Calculated properties

crystal & space group & theory & cell volume per atom [Å³ per atom] \\
\hline
Ta2Zr2SiGe & No. 74 & PET-OMAD-S (machine-learned potential) & 18 \\